Simulation summary

[PW91] Al4PAs3 (space group No. 8): V/N = 23.1 Å³/atom
[PBEsol] cubic perovskite KNbO3, (001) in-plane biaxial strain of -2%: strain energy = 16.27 meV atom⁻¹, average of the two in-plane principal stresses (tension taken as positive) = -10.45 GPa
[SevenNet-0 (machine-learned potential)] HgZnS2 (space group No. 156): second-order elastic constant C44 = 14.86 GPa
[HSE06@PBE] K6TaNbSe8 (space group R3): calculated Eg = 2.93 eV
[LDA (VWN)] GaBNSb (space group No. 156): calculated Eg = 0.00 eV
[PET-OMat-S (machine-learned potential)] In2Al4NP5 (space group No. 8), +0.75% [100] uniaxial strain: strain energy = 0.387 meV atom⁻¹, stress along the uniaxial loading direction (positive for tension) = 0.829 GPa
[PBE] IrPt (space group No. 12), at 6 GPa: length of lattice vector a = 9.105 angstrom, unit-cell parameter b = 2.764 angstrom, lattice parameter c = 4.767 angstrom, ρ_calc = 21.77 g/cm^3, nearest-neighbor distance averaged over all atoms = 2.694 angstrom, minimum first-shell coordination distance d_min of Pt = 2.712 angstrom
[PBE] SrPbCl4 (space group No. 166), uniaxial strain ∥ [11-20]: +4.5%, transverse dimensions constant: strain energy = 8.536 meV atom⁻¹, stress along the uniaxial loading direction (positive for tension) = 1.980 GPa
[PBE] HfV3O8 (space group No. 71): V/N = 10.6 Å³/atom
[PET-OMAD-S+D3(BJ) (machine-learned potential)] InGaS2 (space group No. 186): G_VRH = 21.50 GPa, Young's modulus E in the Hill approximation = 54.97 GPa, second-order elastic constant C11 = 95.38 GPa, second-order elastic constant C12 = 34.76 GPa, second-order elastic constant C13 = 18.05 GPa, second-order elastic constant C33 = 57.01 GPa
[PBE] HfWO5 (space group No. 12), ordered, space group Cm, 71% unlike pairs: V/N = 14.1 Å³/atom
[PBE+D3(BJ)] WMoS4 (space group No. 160), (0001) in-plane biaxial strain of -1.2%: relative change in the (0001) interplanar spacing = 0.618 %
[r2SCAN] Cs2Co4Zn2O7 (space group No. 136): net magnetic moment μ = 0.00 Bohr magnetons per atom
[RPBE] MgMnF4 (space group No. 65), +2% [010] uniaxial strain: V/N = 13.1 Å³/atom
[r2SCAN] Pb3ZrTi2O9 (space group No. 25), (001) in-plane biaxial strain of +1% (remark: doubtful): hole effective mass (harmonic mean over directions) = 0.558 mₑ
[MACE-MPA-0 (machine-learned potential)] RhNiAl2 (space group No. 123), at 4.5 GPa: V/N = 12.5 Å³/atom
[PBE] SnGe3Si2N8 (space group Imm2): me* = 0.25 mₑ
[PBEsol] Sc2BC2 (space group No. 139): V/N = 11.5 Å³/atom
[LAK] NaAgCl2 (space group No. 166): E_form = -1.51 eV per atom
[PBE] YScTa2O8 (space group No. 3), (001) in-plane biaxial strain of +1.5% (remark: doubtful): hole effective mass (harmonic mean over directions) = 2.592 mₑ
[PBE+D3(BJ)] InAlPAs (space group No. 156) (remark: doubtful: it includes the strain energy of another functional's geometry): E_form = -0.31 eV per atom
[LDA] LaYAl2O6 (space group P-3m1): E_form = -3.56 eV per atom
[HSEsol] wurtzite ZnSe (space group P63mc): calculated smallest direct gap = 2.155 eV; vs measured: band gap = 2.8 eV (wurtzite, 300 K, direct)
[rev-vdW-DF2] Sc2AlInN4 (space group Cmmm) (remark: doubtful: it includes the strain energy of another functional's geometry): energy difference ΔE with respect to the P2/m ordered configuration = -11.71 meV atom⁻¹